With r2SCAN+D3(BJ)-ATM+SOC, we obtain for Al2HfTi3C2 [P3m1] a volume of 14.4 Å³/atom.